DFT results

SrTi4O8 (R-3m), La substituting for Sr, 1 in 4 by HISS+SOC => density of states within about 0.4 eV of the Fermi level 0.123 states/eV per atom